{"compound": "monoclinic hafnium oxide", "system": "Mo(i), spin state with total moment 1 μB for defect charge -3 and 0 μB for defect charge -4", "method": "r²SCAN", "remark": "one charge is never the lowest (negative U); one charge would lose its carrier to a band; the host also self-traps holes; such values missed their lab check", "luminescence band width at 0 K for capture of a hole by the defect with charge -4 [eV]": 0.40}